Calculated properties

Crystal; Space group; Case; Method; Remark; Result
BaF2(111); -; reaction BaH* + F* + SiH4(g) → BaH2* + SiH3F(g) at a top Ba atom (originally bonded to 7 F), 1.48 nm² cell; r2SCAN+rVV10; not checked against measurements; ΔE of ligand uptake 1.37 eV
an N dangling bond (backed by two Si and one Al) with added H near the interface of Si3N4 on the polar faces of Al0.25Ga0.75N; -; 1.1 Å into the amorphous Si3N4 from interface 1, the metal face, (0001), of Al0.25Ga0.75N against Si3N4; DFT (r2SCAN); "one site in one model; a lower structure may be missing; not checked against measurements"; energy change upon passivation, with atoms supplied by or released as H2 molecules and the Fermi energy at the center of the Al0.25Ga0.75N bandgap (negative when exothermic) -1.27 eV
amorphous Ga2O3; -; "O atom (neighbours Ga at 1.86 Å (which has 4 O), Ga at 1.87 Å (4 O), Ga at 1.92 Å (4 O); 2.36 Å from the defect) at an O vacancy (charge 0; the missing O was bonded to 3 Ga; nearest metals Ga at 1.6 Å, Ga at 1.8 Å, Ga at 2.1 Å, Ga at 3.1 Å and Ga at 3.3 Å), 1 eV broadening, energy scale calibrated to ZnO's measured peak"; r2SCAN with a full core hole; "such values missed their lab check; a learned potential made the glass"; "onset energy of the oxygen K-edge NEXAFS spectrum at the 0.25 Mb level 532.28 eV; normalized first moment of the O K-edge XAS spectrum over 528–548 eV 538.96 eV; energy of the 1st of 4 peaks in the oxygen K-edge X-ray absorption spectrum 533.3 eV; position of the 2nd of 4 oxygen K-edge absorption peaks 537.1 eV; energy of the 3rd of 4 absorption maxima at the oxygen K edge 539.9 eV; oxygen K-edge absorption peak energy (4th of 4 peaks) 542.8 eV"
silylation channel of the gas-phase WOF4 + SiHCl3 reaction leading to WO(SiCl3)F3 + HF; -; -; r2SCAN-D4//ωB97X-D3(BJ); not checked against measurements; ΔH_rxn at 298 K 143.4 kJ mol⁻¹
SiI3N(C(CH3)(NCH3))(CH3) adsorbed on Co/Si-terminated CoSi2(110); -; -; rev-vdW-DF2; "a lower, chelated state may have been missed; some starts fell apart, so it may be short-lived"; internal Si-I bond length of the adsorbate 2.49 Å
Al8SbAs7; F-43m; substitutional Ir on the Al site (Ir_Al), an ordered alloy, on the 16e site with 3 As + 1 Sb neighbours at a mean 2.49 Å; hybrid DFT (HSE06); -; minimum stable charge q_min -1 e
reaction Co(iPr-dad)2* → Co(CH3CH(CH3)NCHCNCH(CH3)CH3)(iPr-dad)* + H* on Co/Si-terminated CoSi(100) precovered with 0.6 iPr-dad per nm²; -; 1.56 nm² cell, iPr-dad: 1,4-diisopropyl-1,4-diazabutadiene; RPBE//rev-vdW-DF2; -; TS energy shift, covered minus clean surface, gas-referenced 0.50 eV
wurtzite aluminum nitride; -; substitutional Be on the Al site paired with substitutional Ti on the Al site (Be_Al–Ti_Al), charge -1, spin 1/2, about Cs symmetry, nucleus: Al with 4 N at 1.87 to 1.92 Å, 3.26 Å from the atom with the most spin, mean of 2 alike; DD-PBE0 on HSE06 geometries; -; ∫(ρ↑ − ρ↓) dV over the atom's Voronoi cell 0.005 electrons
interstitial hydrogen near the SiO2/Si(110) heterointerface; -; 4.4 Å into the amorphous SiO2 from interface 1, bonded to 1 O at charge +1, bonded to 1 Si at charge -1; hybrid DFT (HSE06); "one site in one model; one charge is only metastable; its depth differs with its charge; this method missed its lab check; includes rebonding"; total mass-weighted displacement, +1/0 6.3 amu^½ Å
gallium nitride; P63mc; nitrogen recoil atom, wurtzite structure, bonded to 4 Ga, 192-atom cell at 0 K, kicked along [0.19 0.81 -1 0.17], 14° from pointing at a bonded neighbour, on a line that passes 0.5 Å from the Ga atom 1.9 Å ahead; r2SCAN molecular dynamics; "not checked against measurements; from the kinematics of one head-on collision with a free atom"; "lowest H ion impact energy that can deliver the threshold recoil for any residual damage 78.6 eV; lowest He ion impact energy that can deliver the threshold recoil for any residual damage 28.5 eV; lowest B ion impact energy that can deliver the threshold recoil for any residual damage 20.0 eV; lowest F ion impact energy that can deliver the threshold recoil for any residual damage 20.2 eV; lowest Ar ion impact energy that can deliver the threshold recoil for any residual damage 25.6 eV; lowest As ion impact energy that can deliver the threshold recoil for any residual damage 37.1 eV"
Si dangling bond (backed by one Ge, one O and one Si) with added H near the interface of SiO2 on Si0.5Ge0.5(001) strained to Si; -; 0.7 Å into the Si0.5Ge0.5 from interface 2; hybrid DFT (HSE06); "one site in one model; a lower structure may be missing; this method missed its lab check"; "H binding energy at fixed charge state q = 0 (free-atom reference, positive = bound) 3.32 eV; Eb vs. free H atom (EF = EV of Si0.5Ge0.5, positive when bound) 3.21 eV; H binding energy Eb (free-atom reference, positive if bound, EF at Si0.5Ge0.5 midgap) 3.32 eV; H binding energy relative to the gas-phase atom (positive when bound, electron chemical potential at the Si0.5Ge0.5 CBM) 3.32 eV"
beryllium selenide; F-43m; in shear on (111) along [-1-12], other stresses relaxed; DFT (r2SCAN); on a coarse k-mesh that may miss the band edges; Eg at σ_max(r2SCAN) 1.65 eV
substitutional carbon (C_O) with additional hydrogen near the a-Al2O3/a-In3GaZn2O8 heterointerface; -; 0.3 Å into the amorphous Al2O3 from interface 1; HISS; "one site in one model; not checked against measurements"; H binding energy at fixed charge state q = -1 (free-atom reference, positive = bound) 4.01 eV
bare Co(0001); -; "C atom (bonded to 2 H and 2 C; one of 2 alike) of intact adsorbed butanal, coverage 1.19 per nm²"; r2SCAN+rVV10; -; "C-H bond distance 1.09 Å; shortest C-C bond distance 1.52 Å; length of the longest carbon–carbon bond 1.53 Å; vertical position with respect to the top non-H surface atom prior to adsorption 4.1 Å"
gas-phase protolysis Sc(Me-amd)3 + N2H4 → Sc(Me-amd)2(NH2NH) + HMe-amd; -; HMe-amd: N,N'-dimethylacetamidine, Me-amd: N,N'-dimethylacetamidinate; transition-state theory with Eckart tunneling on r2SCAN-D4//ωB97X-D3(BJ); "the same calculation in ωB97M-V missed its lab check on rates; overstated, as the saddle lies below the reactants"; "log10 k_HPL at 100 °C (k in cm³/molecule/s) -14.3; log10 k_HPL at 200 °C (k in cm³/molecule/s) -12.7; log10 k_HPL at 300 °C (k in cm³/molecule/s) -12.2; log10 k_HPL at 400 °C (k in cm³/molecule/s) -12.5"
bare Ge(100), with buckled dimers (p(2×2)); -; "N atom (in C4H13N2Si; bonded to 2 C and Si) of the adsorbed product of the step SiH(NMe2)3 → SiH(NMe2)2* + NMe2*, coverage 0.78 per nm²"; r2SCAN ΔSCF on r2SCAN+rVV10 geometries; "its lab check passed, but had no case like this; the product may have lower forms"; N 1s BE (vs. E_vac of the adsorbate-free surface, one-point calibration to experiment) 403.99 eV
Ti2AlN; P63/mmc; vacancy-mediated migration of Na, on Al's site, paired with a vacancy of Al; PBEsol on r2SCAN geometries; "not checked against measurements; activation energies built on it missed their lab check"; "migration barrier within the (001) plane 0.73 eV; E_saddle,max (solute hops) − E_min (solute–vacancy pair) 0.38 eV"
hydroxylated α-Al2O3(0001), with 15.3 bridging OH per nm²; -; band of the O-H stretch of hydrogen-bonded OH bonded to two Al (one mode per cell) at the reacting site before the step O-H* + Si(nPr)Cl3 → O-Si(nPr)Cl2* + HCl, 1.4 nm² cell; rev-vdW-DF2; such values missed their lab check in r2SCAN+rVV10; wave number (harmonic) 3429 1/cm
amorphous InZnO_x (In/Zn = 1/1); -; O atom (neighbours Zn at 1.96 Å (which has 4 O), Zn at 1.98 Å (4 O), In at 2.09 Å (5 O), In at 2.28 Å (6 O)), defect-free, quenched sample 7; r2SCAN ΔSCF; "not checked against measurements; a learned potential made the glass"; oxygen 1s core-level binding energy minus its mean value in the film without defects 0.41 eV
aqueous-phase reaction of HF with SiH(SiH3)2-SiH3 (Si cluster model) that breaks the Si-Si bond; -; 2 further explicit waters, etchant at 1 mol/L, an alternative to the lowest path found, associative path; ωB97M-V/C-PCM//B3LYP-D4; this method missed its lab check; free energy of activation ΔG_act (25 °C, max. rise from reactants or any prior minimum) 152.9 kJ mol⁻¹
amorphous InGaO_x (In/Ga = 2/1); -; "O atom (bonded to 2 In and 1 Ga; to 3 In and 1 Ga without the defect; 2.85 Å from the defect) at an O vacancy holding one H (charge +1; as H on metal; the missing O was bonded to 1 In and 2 Ga; nearest metals Ga at 1.9 Å, Ga at 2.5 Å, In at 2.6 Å, In at 2.9 Å and Ga at 3.6 Å)"; DFT (r2SCAN); "such values missed their lab check; a learned potential made the glass"; "¹⁷O C_Q 4.69 MHz; asymmetry ηQ of the quadrupole coupling tensor 0.81"
the aqueous half-reaction [VCl5(H2O)] + e⁻ ⇌ [VCl5(H2O)]⁻; -; -; PBE0-D3(BJ)/SMD//B3LYP-D4 with no outer waters and a literature proton hydration energy; "the same calculation in ωB97M-V/SMD missed its lab check; the method's mean absolute error on like measurements is 0.38 V"; E° vs SHE 2.35 V
wurtzite AlN co-doped with 2.08% C and 2.08% O on the anion sublattice; -; stress-free, Al48CN46O cell, uniform polarization reversal through the layered hexagonal structure; DFT (LDA); "the same calculation in r2SCAN+rVV10 missed its lab check; real films switch at far lower fields"; "forward-switching intrinsic Ec, from the steepest gradient of the energy–polarization path 27.3 MV/cm; intrinsic coercive field for backward switching, from the steepest slope of the energy path 27.3 MV/cm"
a-Sc2O3; -; one Ar atom, at one cell's lowest site, centred 2.08 Å from the nearest atom of the undisturbed glass, closest contact Ar to O 2.66 Å; r2SCAN on r2SCAN+rVV10 geometries; "not checked against measurements; a learned potential made the glass; bonds of the glass change"; solution energy (relative to the free gas, negative if bound) 1.45 eV
m-zirconia; -; substitutional Ti on the Zr site paired with substitutional Y on the Zr site (Ti_Zr–Y_Zr), charge -1, atom: Y with 7 O at 2.17 to 2.36 Å, part of the defect; DFT (r2SCAN); -; Y Bader charge q (ground state) 2.23 e
intergranular diffusion of N along the Σ5 (210)[001] symmetrical tilt boundary in fcc Au; -; -; RPBE; the same calculation in r2SCAN missed its lab check; E_seg relative to the most stable bulk Au site (negative = bound) -0.52 eV
monoclinic HfO2(-111) fluorinated to 18.3 F atoms/nm²; -; "O atom (bonded to C and Si, and to Hf of the surface; one of 2 alike) of intact adsorbed Si(OEt)4, coverage 0.76 per nm²"; r2SCAN on r2SCAN+rVV10 geometries; "the surface is metastable, as it has a lower form; a bond of the surface opens"; "ground-state q_Bader(O) -1.37 e; final-state partial charge on O from Bader analysis, including the charge of the core hole -0.80 e; number of electrons gained by the adsorbate on core-hole formation from Bader analysis, which overestimates the charge transfer 0.11; range of initial-state O 1s core-level shifts among like atoms (max − min) 0.11 eV"
amorphous Ga-Zn oxide (Ga:Zn = 1:2); -; "O atom (bonded to 1 Ga and 2 Zn; 2.57 Å from the defect) at an O vacancy (charge +2; the missing O was bonded to 2 Ga and 2 Zn; nearest metals Zn at 2.1 Å, Ga at 2.5 Å, Ga at 2.6 Å, Ga at 2.6 Å and Zn at 2.7 Å)"; DFT (r2SCAN); "not checked against measurements; a learned potential made the glass; without the cell's charged background, about 0.2 eV higher per unit of positive charge; with the core hole its sign may differ"; "initial-state ΔBE(O 1s) vs. the O mean in the defect-free film -0.44 eV; initial-state O 1s core-level shift (CLS) from the same atom's binding energy in the pristine structure 0.07 eV"
α-cristobalite SiO2(101) slab with single (Q3) silanols at a coverage of 4.9 nm⁻²; -; "C atom (bonded to 3 H and C; one of 6 alike) of intact adsorbed Ga(iPr)3, coverage 0.61 per nm²"; PBEsol ΔSCF on r2SCAN+rVV10 geometries; not checked against measurements; core-level C 1s binding-energy shift (relative to C bonded to 3 H and C in gaseous Ga(iPr)3, a mean over 6 such atoms) -0.89 eV
substitutional carbon (C_O) with additional hydrogen near the a-HfO2/a-In3GaZn2O8 heterointerface; -; 0.5 Å into the amorphous In3GaZn2O8 from interface 1; hybrid DFT (HSE06); "one site in one model; a metastable level; the glass itself may hold the carrier; the passivant doesn't stay bonded at the defect; includes a wider rearrangement of the stack; this method missed its lab check"; trap energy ET − EV for the +4/+3 transition, with respect to the a-In3GaZn2O8 valence band 1.52 eV
N2H4(ads) → 2 NH2(ads) on Ir(111) with 7.8 preadsorbed F atoms per nm²; -; 1.03 nm² cell; r2SCAN+rVV10//rev-vdW-DF2; not checked against measurements; ΔE of reaction with adsorbates at infinite separation -0.10 eV
amorphous In-Ga-Zn-O (In:Ga:Zn = 10:1:1); -; "In atom (bonded to 6 O; 3.88 Å from the defect) at an O vacancy (charge 0; the missing O was bonded to 4 In; nearest metals In at 1.7 Å, In at 2.0 Å, In at 2.5 Å, In at 2.9 Å and Zn at 3.7 Å)"; DFT (r2SCAN); "such values missed their lab check, which had only other elements; a learned potential made the glass"; "¹¹⁵In quadrupolar coupling constant C_Q -230 MHz; asymmetry ηQ of the quadrupole coupling tensor 0.74"